Within r2SCAN with half a core hole, an O atom (of a hydroxyl; neighbours Ga at 1.93 Å (which has 4 O), In at 2.36 Å (6 O), Zn at 2.44 Å (5 O); H at 0.967 Å; 0.97 Å from the defect) at interstitial H (charge +1; as a hydroxyl; nearest metals Ga at 2.5 Å, Zn at 2.7 Å, In at 2.9 Å, Ga at 3.0 Å and In at 3.0 Å) in underdense amorphous InGaZnO₄ of density 5.24 g/cm³ (1 eV broadening, energies calibrated against the measured ZnO peak) (remark: such values missed their lab check; a learned potential made the glass) is found to have an O K-edge absorption onset at a cross section of 0.25 Mb of 533.54 eV, a centre of gravity of the oxygen K-edge X-ray absorption spectrum over 528–548 eV of 539.88 eV, an oxygen K-edge absorption peak energy (1st of 3 peaks) of 536.4 eV, an O K-edge photoabsorption peak location (no. 2 of 3) of 539.5 eV and a hν at O K-edge XAS peak 3 of 3 of 541.6 eV.